We ran DFT (PBEsol) on CoPtNi2Si4 (Pm) (+1% uniaxial strain along [100]) (remark: doubtful) and found that its E(ε) − E(0) is 0.711 meV atom⁻¹. When rock-salt TiC (under uniaxial strain of -0.5% in the [110] direction) is calculated with MEAM (force field), the E(ε) − E(0) is 0.306 meV atom⁻¹ and the tension-positive uniaxial stress is -1.822 GPa. We ran DFT (PBEsol) on 87R-SiC (under uniaxial strain of +0.75% in the [1-100] direction) and found that its E(ε) − E(0) is 0.835 meV atom⁻¹ and its tension-positive uniaxial stress is 3.448 GPa. We ran r2SCAN meta-GGA on SrFe2Se4 (I4/m, No. 87) (under biaxial strain of +2.4% in the (001) plane) (remark: doubtful) and found that its E(ε) − E(0) is 5.002 meV atom⁻¹ and its ⟨σ_∥⟩ (tension positive) is 1.373 GPa.